MnAl2Te4 (I-42m) by r2SCAN+rVV10 → largest spin moment within a sphere 4.35 μB
Mo2Fe3Ni (P6_3/mmc, hexagonal) by r2SCAN meta-GGA → largest spin moment within a sphere 2.47 μB, best other order less best altermagnet -188 meV per magnetic atom
LiMnSb (P4/nmm, tetragonal) by r2SCAN meta-GGA → largest spin moment within a sphere 4.24 μB
Rb2TcI4Br2 (C2/m, monoclinic) by r2SCAN+rVV10 → largest spin moment within a sphere 2.21 μB
Mn3RhIr12 (P4/mmm, tetragonal) by r2SCAN meta-GGA → largest spin moment within a sphere 3.45 μB
CaNiP4O12 (C2/c, monoclinic) by r2SCAN+U → largest spin moment within a sphere 1.75 μB, mean spin splitting in the top 1 eV of filled states 0.022 eV, mean spin splitting in the bottom 1 eV of empty states 0.004 eV, best other order less best altermagnet 0.0 meV per magnetic atom
ZrVSi (P4/nmm) by r2SCAN meta-GGA → largest spin moment within a sphere 0.32 μB
Na2Mn(CO3)(SO4) (P2_1/m, monoclinic) by r2SCAN+U → largest spin moment within a sphere 4.22 μB
Al2VO(BO3)2 (R32) by r2SCAN+U → largest spin moment within a sphere 2.33 μB
Fe2TcCl8 (C2/m, monoclinic) by r2SCAN+U+rVV10 → largest spin moment within a sphere 3.46 μB
MnGe13Si17P (Pm, monoclinic) by r2SCAN meta-GGA → largest spin moment within a sphere 3.47 μB
MnRu2 (C2/m, monoclinic) by r2SCAN meta-GGA → largest spin moment within a sphere 3.42 μB
Y2FeNiC (P4/mmm) by r2SCAN meta-GGA → largest spin moment within a sphere 1.89 μB
LaSc5Mg4 (P4/mmm, tetragonal) by r2SCAN meta-GGA → largest spin moment within a sphere 0.43 μB
Sr2MnN2 (C2/m, monoclinic) by r2SCAN meta-GGA → largest spin moment within a sphere 2.04 μB
ScTi2Te4 (C2/m, monoclinic) by r2SCAN+rVV10 → largest spin moment within a sphere 1.11 μB
Gd2CoAl4Ge2 (I4/mmm, tetragonal) by r2SCAN meta-GGA → largest spin moment within a sphere 7.11 μB
FeRh4Ga3 (P4/mmm, tetragonal) by r2SCAN meta-GGA → largest spin moment within a sphere 3.40 μB
Ti4V2Ga3 (C2/m, monoclinic) by r2SCAN meta-GGA → largest spin moment within a sphere 1.61 μB
Ti5InGa3 (P6_3/mcm, hexagonal) by r2SCAN meta-GGA → largest spin moment within a sphere 0.32 μB
InMoSbO6 (P4_2nm, tetragonal) by r2SCAN meta-GGA → largest spin moment within a sphere 1.06 μB, best other order less best altermagnet -1.2 meV per magnetic atom
CsKCuBr4 (P2_1/m, monoclinic) by r2SCAN+U+rVV10 → largest spin moment within a sphere 0.49 μB
Ba2MnPd3As4 (P-4m2, tetragonal) by r2SCAN meta-GGA → largest spin moment within a sphere 4.08 μB
Ti2S3 (Cc) by r2SCAN meta-GGA → largest spin moment within a sphere 0.30 μB, mean spin splitting in the top 1 eV of filled states 0.028 eV, mean spin splitting in the bottom 1 eV of empty states 0.030 eV, best other order less best altermagnet 1.7 meV per magnetic atom